Relaxed structures from a DFT study of Si on W's site at the 1/2⟨111⟩ edge dislocation in W (Im-3m)

They can include metastable forms and reference structures, such as a clean host or a free molecule. Learned potentials proposed many of the starting structures, and made any amorphous part.

The defect in the dipole's cell (SiW608), relaxed in PBEsol with the first 430 atoms held:
609
Lattice="39.8148 0 0 0.4843 31.2347 -2.5757 0 0 7.7272" pbc="T T T"
W 19.298 15.622 -1.289
W 0.711 15.689 -1.291
W 3.355 15.82 -1.294
W 16.659 15.759 -1.286
W 6.01 15.929 -1.294
W 14.012 15.882 -1.284
W 8.679 15.984 -1.291
W 11.351 15.967 -1.287
W 0.592 20.234 -1.29
W 19.429 20.182 -1.291
W 3.272 20.339 -1.292
W 16.762 20.297 -1.286
W 5.967 20.417 -1.292
W 11.377 20.444 -1.288
W 14.076 20.389 -1.286
W 8.672 20.455 -1.29
W 3.152 24.807 -1.289
W 16.925 24.777 -1.291
W 5.909 24.88 -1.291
W 8.663 24.918 -1.29
W 11.415 24.911 -1.289
W 14.168 24.861 -1.289
W 19.92 29.047 -1.291
W 40.011 29.091 -1.287
W 3.028 29.21 -1.289
W 17.08 29.177 -1.29
W 5.849 29.31 -1.29
W 14.257 29.289 -1.29
W 8.653 29.368 -1.291
W 11.45 29.361 -1.29
W 5.374 9.097 -0.057
W 7.901 9.272 -0.063
W 0.574 0.068 -0.001
W 17.627 0.074 -0.002
W 3.426 0.197 -0.001
W 14.772 0.211 -0.003
W 6.273 0.311 -0.003
W 11.928 0.324 0
W 9.102 0.365 -0.002
W 26.237 4.12 -0.001
W 29.012 4.095 0
W 31.789 4.123 0.001
W 23.455 4.192 0
W 34.573 4.195 0
W 20.657 4.295 0.002
W 37.372 4.295 -0.003
W 0.37 4.408 -0.006
W 17.84 4.415 0.005
W 3.21 4.536 -0.01
W 14.991 4.553 0.006
W 6.105 4.687 -0.01
W 12.079 4.715 -0.001
W 9.093 4.819 0
W 23.569 8.638 -0.002
W 26.292 8.576 -0.002
W 29.019 8.553 -0.001
W 31.748 8.574 0.001
W 34.474 8.634 0.002
W 20.855 8.729 0.001
W 37.193 8.722 -0.002
W 18.154 8.838 0.008
W 39.901 8.827 -0.008
W 2.76 8.949 -0.023
W 15.489 8.968 0.026
W 10.375 9.293 0.041
W 29.024 13.022 -0.001
W 31.713 13.048 0.002
W 23.664 13.137 -0.005
W 26.338 13.055 -0.004
W 34.39 13.124 0.003
W 37.052 13.234 0.002
W 21.007 13.252 -0.003
W 18.364 13.384 -0.001
W 39.701 13.363 0
W 2.523 13.502 -0.004
W 15.731 13.528 0.002
W 5.157 13.643 -0.005
W 7.801 13.742 -0.004
W 13.098 13.666 0.002
W 10.452 13.753 0
W 21.111 17.813 -0.002
W 18.472 17.949 0.001
W 39.592 17.923 -0.003
W 2.43 18.047 -0.005
W 5.097 18.148 -0.005
W 15.82 18.071 0.002
W 7.779 18.21 -0.003
W 10.468 18.217 0
W 13.151 18.166 0.002
W 18.644 22.481 -0.005
W 2.308 22.552 -0.002
W 5.031 22.632 -0.004
W 15.933 22.578 -0.001
W 7.758 22.681 -0.003
W 10.486 22.687 -0.001
W 13.212 22.651 0
W 18.875 26.91 -0.005
W 2.158 26.983 0
W 16.072 27.02 -0.002
W 4.952 27.076 -0.002
W 7.733 27.134 -0.003
W 10.508 27.145 -0.002
W 13.285 27.104 -0.001
W 38.972 31.217 -0.001
W 12.895 9.13 0.063
W 7.845 6.914 1.249
W 22.458 2.027 1.288
W 36.509 2.071 1.286
W 19.623 2.152 1.289
W 39.346 2.193 1.285
W 2.385 2.325 1.284
W 16.77 2.29 1.288
W 13.895 2.44 1.286
W 5.261 2.468 1.286
W 8.141 2.579 1.282
W 11.014 2.568 1.288
W 28.098 6.325 1.287
W 30.85 6.332 1.288
W 22.591 6.436 1.289
W 25.346 6.362 1.287
W 33.605 6.383 1.288
W 19.829 6.534 1.292
W 36.365 6.465 1.286
W 17.058 6.646 1.3
W 39.13 6.564 1.281
W 2.091 6.674 1.271
W 4.908 6.789 1.259
W 14.248 6.765 1.31
W 11.331 6.902 1.325
W 25.418 10.831 1.284
W 28.12 10.79 1.286
W 30.826 10.796 1.288
W 33.528 10.847 1.29
W 22.728 10.913 1.284
W 36.219 10.936 1.29
W 20.054 11.022 1.287
W 38.894 11.047 1.287
W 17.401 11.149 1.293
W 1.731 11.175 1.279
W 4.355 11.326 1.27
W 14.775 11.3 1.302
W 6.958 11.479 1.267
W 9.565 11.543 1.288
W 12.173 11.461 1.306
W 22.818 15.442 1.283
W 20.178 15.576 1.285
W 38.766 15.598 1.287
W 1.592 15.734 1.284
W 17.539 15.714 1.289
W 14.896 15.844 1.292
W 4.239 15.86 1.281
W 12.24 15.945 1.29
W 6.899 15.955 1.283
W 9.57 15.986 1.287
W 1.483 20.271 1.284
W 17.653 20.261 1.288
W 4.169 20.369 1.283
W 6.868 20.435 1.285
W 12.278 20.431 1.289
W 14.973 20.361 1.29
W 9.574 20.457 1.287
W 1.309 24.746 1.289
W 17.845 24.745 1.283
W 4.072 24.835 1.286
W 15.086 24.836 1.286
W 6.828 24.898 1.285
W 9.58 24.921 1.286
W 12.332 24.899 1.287
W 1.141 29.131 1.288
W 18.025 29.135 1.285
W 3.97 29.246 1.286
W 6.786 29.336 1.285
W 12.383 29.343 1.285
W 15.196 29.255 1.286
W 9.586 29.374 1.285
W 3.644 8.994 2.544
W 6.228 9.16 2.504
W 8.746 9.3 2.54
W 18.579 0.028 2.575
W 1.525 0.112 2.575
W 4.377 0.238 2.574
W 15.724 0.166 2.573
W 7.218 0.338 2.571
W 12.874 0.291 2.574
W 10.042 0.362 2.574
W 27.163 4.106 2.575
W 29.937 4.099 2.576
W 32.716 4.143 2.576
W 24.384 4.164 2.575
W 35.505 4.226 2.575
W 21.591 4.258 2.577
W 38.308 4.331 2.572
W 1.313 4.449 2.568
W 18.781 4.373 2.579
W 15.946 4.505 2.583
W 4.167 4.583 2.566
W 7.089 4.737 2.574
W 13.058 4.661 2.581
W 10.076 4.81 2.566
W 24.476 8.614 2.573
W 27.2 8.563 2.574
W 29.928 8.555 2.576
W 32.656 8.59 2.577
W 21.758 8.696 2.575
W 35.381 8.661 2.577
W 19.052 8.8 2.581
W 38.098 8.755 2.572
W 0.982 8.865 2.564
W 16.375 8.921 2.593
W 13.754 9.07 2.625
W 11.222 9.255 2.642
W 27.232 13.038 2.573
W 29.921 13.024 2.576
W 24.554 13.105 2.571
W 32.607 13.068 2.578
W 21.891 13.211 2.572
W 35.28 13.158 2.579
W 19.244 13.339 2.574
W 37.936 13.276 2.577
W 0.766 13.408 2.574
W 16.608 13.479 2.577
W 3.401 13.55 2.571
W 13.976 13.623 2.578
W 6.037 13.683 2.571
W 11.336 13.732 2.577
W 8.685 13.758 2.573
W 19.353 17.905 2.576
W 0.66 17.966 2.572
W 16.705 18.033 2.577
W 3.317 18.084 2.57
W 14.043 18.138 2.578
W 5.99 18.174 2.571
W 8.675 18.219 2.573
W 11.364 18.205 2.576
W 16.838 22.548 2.574
W 3.215 22.581 2.572
W 14.12 22.63 2.576
W 5.939 22.653 2.572
W 8.667 22.688 2.573
W 11.395 22.68 2.575
W 3.09 27.016 2.574
W 17.005 26.986 2.572
W 5.88 27.1 2.573
W 8.658 27.144 2.573
W 11.433 27.137 2.574
W 14.212 27.08 2.574
W 20.015 31.216 2.575
W 3.022 6.712 3.841
W 5.87 6.835 3.829
W 5.223 11.382 3.842
W 7.826 11.514 3.846
W 20.57 2.109 3.864
W 37.454 2.111 3.861
W 0.48 2.236 3.86
W 17.724 2.243 3.864
W 3.342 2.372 3.86
W 14.856 2.39 3.862
W 6.223 2.512 3.862
W 11.973 2.532 3.86
W 9.099 2.584 3.859
W 26.263 6.345 3.862
W 29.015 6.322 3.863
W 31.768 6.345 3.864
W 23.51 6.408 3.863
W 34.524 6.407 3.863
W 20.75 6.499 3.866
W 37.286 6.497 3.86
W 0.238 6.599 3.854
W 17.984 6.607 3.872
W 15.193 6.724 3.884
W 8.96 6.919 3.85
W 12.319 6.864 3.899
W 26.318 10.813 3.861
W 29.022 10.786 3.862
W 31.728 10.808 3.864
W 23.624 10.882 3.859
W 34.427 10.874 3.866
W 20.943 10.983 3.861
W 37.113 10.971 3.865
W 18.283 11.105 3.866
W 39.78 11.088 3.86
W 2.609 11.222 3.852
W 15.648 11.246 3.874
W 13.041 11.413 3.883
W 10.437 11.53 3.874
W 21.058 15.53 3.86
W 37.005 15.508 3.865
W 39.646 15.643 3.862
W 18.419 15.668 3.863
W 2.473 15.778 3.858
W 15.778 15.802 3.867
W 5.124 15.897 3.857
W 13.127 15.916 3.867
W 7.788 15.974 3.86
W 10.46 15.981 3.864
W 18.542 20.222 3.863
W 2.377 20.306 3.859
W 15.868 20.331 3.865
W 5.068 20.395 3.859
W 7.77 20.447 3.861
W 13.178 20.412 3.865
W 10.476 20.453 3.863
W 18.767 24.71 3.857
W 2.231 24.778 3.863
W 16.005 24.808 3.861
W 4.99 24.859 3.861
W 7.746 24.911 3.861
W 10.498 24.919 3.862
W 13.25 24.882 3.862
W 18.971 29.092 3.86
W 2.086 29.171 3.863
W 16.137 29.217 3.861
W 4.91 29.28 3.861
W 13.319 29.319 3.861
W 7.72 29.356 3.861
W 10.518 29.371 3.861
W 16.676 0.12 5.149
W 5.325 0.277 5.149
W 13.822 0.253 5.149
W 8.161 0.356 5.148
W 36.438 4.259 5.149
W 39.246 4.369 5.146
W 2.259 4.491 5.142
W 5.133 4.634 5.141
W 11.078 4.768 5.137
W 25.384 8.593 5.149
W 39.001 8.79 5.146
W 1.873 8.905 5.135
W 4.513 9.043 5.108
W 7.064 9.223 5.073
W 28.128 13.027 5.149
W 25.445 13.078 5.147
W 22.777 13.173 5.147
W 20.125 13.295 5.148
W 1.645 13.455 5.149
W 4.278 13.598 5.146
W 6.918 13.717 5.147
W 1.544 18.008 5.147
W 4.206 18.118 5.146
W 6.884 18.195 5.147
W 17.742 22.515 5.148
W 4.122 22.608 5.147
W 6.848 22.669 5.148
W 17.939 26.949 5.147
W 6.806 27.119 5.148
W 9.583 27.148 5.149
W 15.141 27.052 5.149
W 39.438 0.025 5.15
W 2.475 0.155 5.151
W 10.984 0.347 5.151
W 25.311 4.14 5.151
W 28.088 4.098 5.151
W 30.863 4.108 5.152
W 22.524 4.224 5.152
W 33.644 4.167 5.151
W 19.72 4.334 5.154
W 16.896 4.459 5.158
W 14.028 4.606 5.156
W 8.095 4.783 5.159
W 28.11 8.556 5.15
W 30.838 8.562 5.152
W 33.565 8.611 5.153
W 22.663 8.666 5.15
W 36.287 8.69 5.151
W 19.952 8.763 5.154
W 17.263 8.878 5.163
W 14.616 9.017 5.187
W 12.057 9.2 5.225
W 9.556 9.3 5.156
W 30.817 13.033 5.152
W 33.499 13.094 5.154
W 36.167 13.195 5.154
W 38.819 13.319 5.152
W 17.486 13.431 5.151
W 14.854 13.577 5.154
W 12.218 13.703 5.154
W 9.568 13.762 5.15
W 20.233 17.86 5.15
W 17.589 17.992 5.153
W 14.932 18.106 5.154
W 9.572 18.221 5.15
W 12.259 18.189 5.153
W 1.403 22.52 5.151
W 15.027 22.606 5.151
W 9.577 22.69 5.15
W 12.304 22.668 5.151
W 1.223 26.947 5.152
W 4.022 27.047 5.15
W 12.358 27.123 5.15
W 20.968 31.17 5.151
W 21.515 2.067 6.44
W 18.675 2.197 6.44
W 38.399 2.151 6.436
W 1.431 2.28 6.436
W 15.814 2.339 6.439
W 4.301 2.42 6.437
W 12.933 2.49 6.436
W 7.182 2.55 6.436
W 10.057 2.582 6.439
W 27.181 6.332 6.438
W 29.933 6.325 6.439
W 24.428 6.383 6.439
W 32.686 6.362 6.44
W 35.444 6.435 6.438
W 21.671 6.467 6.441
W 38.208 6.53 6.435
W 1.163 6.636 6.426
W 18.907 6.569 6.446
W 3.961 6.749 6.413
W 6.849 6.882 6.393
W 27.219 10.799 6.437
W 29.924 10.788 6.439
W 32.629 10.825 6.441
W 21.835 10.947 6.436
W 24.52 10.855 6.435
W 35.324 10.903 6.442
W 38.005 11.008 6.439
W 0.849 11.131 6.433
W 19.167 11.063 6.44
W 16.523 11.196 6.447
W 3.483 11.273 6.424
W 6.089 11.435 6.417
W 8.694 11.537 6.429
W 21.938 15.485 6.435
W 37.886 15.553 6.44
W 16.128 6.685 6.456
W 13.293 6.811 6.466
W 10.273 6.922 6.451
W 13.906 11.357 6.457
W 11.304 11.501 6.455
W 29.901 19.728 -1.274
W 27.304 19.77 -1.294
W 32.509 19.808 -1.267
W 24.693 19.889 -1.302
W 22.074 20.046 -1.295
W 35.12 19.962 -1.276
W 37.751 20.108 -1.285
W 28.264 24.323 -1.274
W 31.76 24.345 -1.252
W 25.284 24.432 -1.312
W 34.64 24.487 -1.272
W 22.458 24.557 -1.303
W 37.436 24.605 -1.277
W 0.389 24.713 -1.286
W 19.687 24.674 -1.296
W 28.535 28.649 -1.301
W 31.409 28.682 -1.293
W 25.66 28.753 -1.291
W 34.289 28.817 -1.292
W 22.776 28.908 -1.29
W 37.161 28.962 -1.288
W 26.543 22.061 -0.052
W 26.384 17.549 -0.002
W 29.029 17.497 0.002
W 31.676 17.532 0.004
W 34.317 17.642 0.002
W 23.744 17.667 -0.002
W 36.953 17.783 0.001
W 29.054 22.051 0.037
W 23.976 22.223 -0.028
W 34.106 22.185 0.036
W 36.733 22.333 0.013
W 21.331 22.365 -0.011
W 39.414 22.451 0.003
W 27.472 26.481 0.013
W 30.505 26.453 -0.035
W 24.55 26.644 -0.008
W 33.467 26.601 0.003
W 36.337 26.749 0.004
W 21.695 26.785 -0.007
W 39.165 26.874 0.002
W 27.612 30.891 -0.004
W 30.43 30.875 -0.001
W 24.772 30.991 -0.001
W 33.264 30.959 -0.003
W 21.919 31.125 0.001
W 36.117 31.086 -0.004
W 31.565 21.995 0.058
Si 29.82 24.332 1.233
W 25.279 1.922 1.286
W 28.079 1.869 1.287
W 30.873 1.883 1.286
W 33.683 1.96 1.287
W 25.472 15.331 1.284
W 28.137 15.268 1.286
W 30.806 15.274 1.291
W 33.47 15.347 1.292
W 36.122 15.463 1.291
W 28.169 19.742 1.277
W 25.558 19.831 1.271
W 30.77 19.752 1.311
W 33.382 19.848 1.308
W 22.949 19.996 1.278
W 35.995 20.012 1.297
W 20.313 20.138 1.284
W 38.635 20.151 1.289
W 26.221 24.375 1.262
W 32.768 24.385 1.316
W 23.398 24.518 1.27
W 35.578 24.527 1.305
W 20.608 24.636 1.279
W 38.362 24.643 1.294
W 29.489 28.637 1.285
W 26.612 28.713 1.284
W 32.371 28.724 1.283
W 23.734 28.858 1.286
W 35.25 28.866 1.285
W 20.869 29.002 1.286
W 38.113 29.006 1.288
W 27.368 21.976 2.537
W 24.838 22.171 2.54
W 27.265 17.522 2.575
W 29.911 17.498 2.579
W 24.624 17.624 2.574
W 32.558 17.562 2.58
W 35.197 17.686 2.578
W 21.99 17.764 2.574
W 37.832 17.831 2.575
W 29.873 22.052 2.576
W 32.399 22.07 2.638
W 34.972 22.238 2.604
W 22.219 22.32 2.561
W 19.543 22.442 2.57
W 37.623 22.375 2.584
W 0.501 22.486 2.577
W 28.496 26.404 2.575
W 31.499 26.486 2.56
W 25.518 26.586 2.568
W 22.642 26.74 2.568
W 34.431 26.654 2.582
W 37.281 26.792 2.579
W 19.812 26.871 2.571
W 40.103 26.911 2.577
W 25.723 30.95 2.575
W 28.552 30.87 2.571
W 31.373 30.896 2.573
W 34.215 30.998 2.572
W 22.87 31.08 2.576
W 37.068 31.129 2.573
W 26.431 19.793 3.85
W 27.21 24.33 3.84
W 24.33 24.477 3.849
W 21.532 24.598 3.85
W 27.582 28.654 3.849
W 26.212 1.899 3.863
W 29.01 1.866 3.863
W 31.808 1.904 3.862
W 23.401 1.989 3.863
W 34.622 1.994 3.863
W 26.359 15.304 3.86
W 29.027 15.264 3.864
W 31.696 15.29 3.867
W 23.702 15.401 3.859
W 34.356 15.382 3.869
W 29.038 19.724 3.862
W 31.634 19.78 3.879
W 23.822 19.945 3.853
W 34.247 19.909 3.88
W 21.195 20.093 3.859
W 36.871 20.062 3.87
W 39.52 20.193 3.863
W 30.765 24.318 3.864
W 33.693 24.444 3.891
W 36.511 24.565 3.876
W 39.282 24.678 3.868
W 30.453 28.651 3.863
W 24.696 28.805 3.862
W 33.324 28.76 3.858
W 36.207 28.916 3.863
W 21.823 28.956 3.861
W 39.062 29.049 3.864
W 22.867 17.717 5.149
W 38.712 17.877 5.15
W 28.224 21.968 5.122
W 25.698 22.111 5.109
W 23.103 22.274 5.132
W 20.439 22.404 5.143
W 29.489 26.398 5.14
W 26.499 26.525 5.147
W 23.595 26.694 5.145
W 20.752 26.829 5.145
W 26.667 30.917 5.148
W 29.49 30.864 5.147
W 32.319 30.925 5.148
W 35.165 31.041 5.148
W 38.021 31.173 5.15
W 28.146 17.505 5.152
W 30.795 17.512 5.156
W 25.504 17.585 5.151
W 33.437 17.601 5.153
W 36.074 17.736 5.154
W 30.709 21.973 5.205
W 33.24 22.131 5.201
W 35.846 22.289 5.17
W 38.516 22.413 5.157
W 32.487 26.541 5.154
W 35.384 26.703 5.156
W 38.225 26.834 5.154
W 23.823 31.034 5.152
W 27.146 1.88 6.438
W 29.941 1.871 6.438
W 32.743 1.929 6.438
W 24.339 1.955 6.438
W 35.565 2.031 6.438
W 27.247 15.281 6.437
W 29.916 15.266 6.44
W 32.583 15.317 6.444
W 24.586 15.364 6.434
W 35.24 15.42 6.443
